Compound & System & Method & TS distance between the two Ge atoms that become bonded [Å] & d(H–Ge) at the TS (bond formed) [Å] & TS bond length of the Ge–H bond that is cleaved [Å] & Lower bound on ν_imag at the transition state [cm-1] \\
\hline
clean Ge(001)-(2×1) under −1.5% biaxial strain & reaction GeH4(g) → GeH3* + H* (dissociative adsorption) at the two atoms of one dimer (bare Ge and bare Ge), 2.48 nm² cell & r2SCAN+rVV10 & 2.88 & 1.68 & 1.85 & 319 \\